Calculated properties

Q: What does r2SCAN+rVV10 give for Li3InCl6 (C2/m)?
A: The volume is 20.2 A^3/atom.

Task: estimate the DFT (PBE) result for Cs4EuSi2Se6 (C2).
Answer: ρ_calc 4.26 g/cm3, decomposition energy ΔE_d (compound minus competing phases) 52 meV atom⁻¹ and cohesive energy per atom 3.40 eV/atom

Q: What does r2SCAN+U+rVV10 give for Mn2PbO4 (P2_1/m, no. 11)?
A: The ρ_calc is 6.76 g/cm3 and the decomposition energy ΔE_d (compound minus competing phases) is 51 meV atom⁻¹.

Q: What does r2SCAN+rVV10 give for InF (Fddd, no. 70)?
A: The ρ_calc is 5.24 g/cm3, the decomposition energy ΔE_d (compound minus competing phases) is 143 meV atom⁻¹ and the cohesive energy per atom is 3.52 eV/atom.

Task: estimate the DFT (r2SCAN) result for Cu2B2O5 (P-1).
Answer: ρ_calc 4.14 g/cm3, decomposition energy ΔE_d (compound minus competing phases) 93 meV atom⁻¹ and cohesive energy per atom 5.52 eV/atom

Task: estimate the r2SCAN+rVV10 result for Fe2CuSe4 (Pban, no. 50).
Answer: ΔE_f -0.28 eV/atom

Q: What does hybrid DFT (HSE06) give for RbBeSb (P63/mmc)?
A: The computed VBM–CBM gap is 1.22 eV.

Task: estimate the hybrid DFT (HSE06) result for CrMnY2O7 (Imma, no. 74).
Answer: computed direct band gap 2.43 eV and ρ_calc 5.45 g/cm3

Task: estimate the r2SCAN+rVV10 result for PtCs2I6 (Fm-3m, no. 225).
Answer: ΔE for release of solid I 0.38 eV per I atom and mass fraction released as I in the first step 41.5 %

Task: estimate the DFT (PBE) result for NaY2FeO6 (P21/c).
Answer: ρ_calc 4.99 g/cm3, decomposition energy ΔE_d (compound minus competing phases) 36 meV atom⁻¹ and cohesive energy per atom 5.74 eV/atom

Q: What does DFT (PBE) give for BaPt (Pm-3m)?
A: The net magnetization is 0.00 μB per atom.

Task: estimate the DFT (r2SCAN) result for Hf6C (P-31m, no. 162).
Answer: volume 20.2 A^3/atom

Task: estimate the hybrid DFT (HSE06) result for NaP2N3F2 (P3, no. 143).
Answer: volume 13.1 A^3/atom

Q: What does DFT (r2SCAN) give for Ca2BaF6 (P6_3/mcm, no. 193)?
A: The ρ_calc is 3.28 g/cm3, the decomposition energy ΔE_d (compound minus competing phases) is 112 meV atom⁻¹ and the cohesive energy per atom is 5.39 eV/atom.

Task: estimate the r2SCAN+rVV10 result for AuI (P-31m).
Answer: ΔE_f 0.01 eV/atom
In experiments on AuI (P42/ncm), the formation enthalpy is 0.2 kcal/mol (298 K).

Q: What does DFT (r2SCAN) give for Be2SiO4 (I-4, no. 82)?
A: The net magnetization is 0.00 μB per atom.